Calculated properties

Within DFT (r2SCAN), a Si dangling bond (backed by three O) with added Br near the interface of SiO2 on Si0.75Ge0.25(110) strained to Si (4.3 Å into the amorphous SiO2 from interface 2) (remark: one site in one model; shallow levels aren't counted; a lower structure may be missing) is found to have a stable charge across the gap of Si0.75Ge0.25 of 0.00 e.